Simulation summary

[DFT (PBE)] MoGeSi(110) surface (I4mm, No. 107), film thickness 4.6 Å: work function Φ = 4.21 eV